GGA-PBEsol predicts that HfSi3O8 (Fmm2) (at 3 GPa) has a distance from silicon to the furthest atom in its first coordination sphere of 1.614 Å and a (V − V0)/V0 of -2.739 %.

GGA-PBE predicts that B27 TiSi (under biaxial strain of +1.2% in the (100) plane) has a distance from silicon to the furthest atom in its first coordination sphere of 2.770 Å and a relative change in the (100) interplanar spacing of -1.007 %.

GGA-PBE predicts that HfTiSi2 (P21/m) (+3% biaxial strain in the (100) plane) has a distance from silicon to the furthest atom in its first coordination sphere of 2.870 Å and a relative change in the (100) interplanar spacing of -1.572 %.

GGA-PBE gives Sn2GeSi7 (Cm) (under biaxial strain of -2% in the (010) plane) a distance from silicon to the furthest atom in its first coordination sphere of 2.585 Å and a relative change in the (010) interplanar spacing of 1.088 %.